Calculated properties

formula, symmetry, theory, result
γ-trilithium phosphate, -, r2SCAN, bulk modulus divided by modulus of rigidity 1.74; longitudinal speed of sound 7.41 km/s; sound velocity vT (shear mode) 4.23 km/s; mean sound velocity vm 4.70 km/s; θD 654 K; amorphous limit of the lattice thermal conductivity 1.9 W m⁻¹ K⁻¹
NbHPo2, R3m, r²SCAN shifted to the HSE06 gap+SOC, long-wavelength refractive index 4.03; high-frequency dielectric constant 16.2; index of refraction n for 589 nm light 5.41; double refraction at long wavelengths 0.498; birefringence at a wavelength of 589 nm 1.849; direct absorption onset at α = 1 μm⁻¹ 1.27 eV
triclinic Al1 Ga3 Zn1, P-1, r2SCAN, number of electrons in occupied 3d states per Zn atom 9.9; centre of gravity of the occupied Zn 3d states with respect to the Fermi energy -7.83 eV; number of electrons in occupied 4s states per Ga atom 1.2; centre of gravity of the occupied Ga 4s states with respect to the Fermi energy -5.87 eV; number of electrons in occupied 4p states per Ga atom 2.1; centre of gravity of the occupied Ga 4p states with respect to the Fermi energy -4.07 eV
monoclinic C9H11MnN9O2, C2/c, r²SCAN+rVV10, mean-field critical temperature 32 K; Curie–Weiss temperature 32 K
trigonal I6 Na1 Rb1 V1, P312, r²SCAN+U+rVV10, zz component of the I electric-field-gradient tensor in its principal axis system 40.5 ×10²¹ V/m²; ηQ(I) 0.23; magnitude of e²qQ/h at the I site 673 MHz; highest-frequency I NQR line 200 MHz
triclinic Au1 N2 Te1, P-1, r²SCAN+rVV10, elastic constant C24 0.8 GPa; elastic constant C25 0.0 GPa; elastic constant C26 -1.2 GPa; elastic constant C34 -0.1 GPa; elastic constant C35 0.0 GPa; elastic constant C36 -0.6 GPa
FrKSnO3, C2/c, r2SCAN, energy offset between the first and second valence bands 0.01 eV
cubic Al1 Fe4 W1, F-43m, r2SCAN, reflectivity for light of wavelength 450 nm 61 %; reflectivity for light of wavelength 550 nm 58 %; reflectivity for light of wavelength 633 nm 58 %; reflectivity for light of wavelength 650 nm 59 %